{"formula": "Mg3Si2", "sg": "P4/mbm", "case": "neutral Kr in an interstitial position (Kr_i), Si-rich limit, 40-atom supercell", "xc": "SCAN+rVV10", "remark": "doubtful: it includes the strain energy of another functional's geometry", "defect formation energy [eV]": 4.30}
{"formula": "SrLa2Ag2Al7", "sg": "C2/m", "case": "neutral Al vacancy (6-fold site), 36-atom cell, from the pure elements", "xc": "r2SCAN+SOC", "defect formation energy [eV]": 2.06}
{"formula": "Hf5Mo5Ge6", "sg": "P321", "case": "neutral vacancy on the Mo sublattice (V_Mo) (14-fold site), 32-atom cell, μ_i = μ_i(pure element)", "xc": "DFT-PBEsol", "defect formation energy [eV]": 0.75}
{"formula": "VPd14Ga", "sg": "P4/mmm", "case": "neutral vacancy on the Pd sublattice (v_Pd) (site 5 of 5), 32-atom cell, μ_i = μ_i(pure element)", "xc": "DFT (r2SCAN)", "defect formation energy [eV]": 1.16}
{"formula": "SnSi3", "sg": "C2/m", "case": "neutral Sn-on-Si antisite (Sn_Si) (site 2 of 3), Si-rich limit, 32-atom supercell", "xc": "DFT-PBEsol", "defect formation energy [eV]": -0.35}
{"formula": "4H-silicon carbide", "case": "neutral Ag in an interstitial position (Ag_i), 72-atom cell, μ_i = μ_i(pure element)", "xc": "MACE-MPA-0 (machine-learned potential)", "defect formation energy [eV]": 8.92}
{"formula": "Cu2CoSiO5", "sg": "C2/m", "case": "neutral Si-on-Co antisite, 36-atom cell, from the pure elements", "xc": "r2SCAN+rVV10", "defect formation energy [eV]": -2.15}
{"formula": "InSeS", "sg": "P2_1/c", "case": "neutral O in an interstitial position (O_i), 24-atom cell, μ_i = μ_i(pure element)", "xc": "SevenNet-l3i5 (machine-learned potential)", "defect formation energy [eV]": -0.91}
{"formula": "CdSnSeTe", "sg": "R3m", "case": "neutral Te-on-Se antisite (Te_Se), 28-atom cell, μ_i = μ_i(pure element)", "xc": "optB88-vdW", "remark": "doubtful: it includes the strain energy of another functional's geometry", "defect formation energy [eV]": 0.25}
{"formula": "ScPt5Si", "sg": "P4/mmm", "case": "neutral interstitial Pt (Pt_i), 28-atom cell, μ_i = μ_i(pure element)", "xc": "TM", "remark": "doubtful: it includes the strain energy of another functional's geometry", "defect formation energy [eV]": 2.53}
{"formula": "Nb3W5", "sg": "Im-3m", "case": "neutral W-on-Nb antisite (W_Nb), W-rich limit, 32-atom supercell", "xc": "optB88-vdW", "remark": "doubtful: it includes the strain energy of another functional's geometry", "defect formation energy [eV]": -0.22}
{"formula": "Ag3In4Sn", "sg": "P3m1", "case": "neutral Sn-on-Ag antisite (Sn_Ag) (site 1 of 3), 32-atom cell, μ_i = μ_i(pure element)", "xc": "r2SCAN+SOC", "remark": "doubtful: it includes the strain energy of another functional's geometry", "defect formation energy [eV]": 0.24}